Calculated properties

| compound | space group | method | optical reflectivity R at 450 nm [%] | optical reflectivity R at 550 nm [%] | optical reflectivity R at 633 nm [%] | optical reflectivity R at 650 nm [%] |
|---|---|---|---|---|---|---|
| Y8SiP3Se4 | R-3m | r2SCAN | 28 | 25 | 26 | 26 |
| La2Ir3Al9 | Cmcm | r2SCAN | 51 | 52 | 47 | 46 |
| Sc5RuAl4 | P4/mmm | r2SCAN | 51 | 57 | 59 | 59 |
| Al₆NiGe₂ | P6̄2m | r2SCAN | 69 | 67 | 66 | 66 |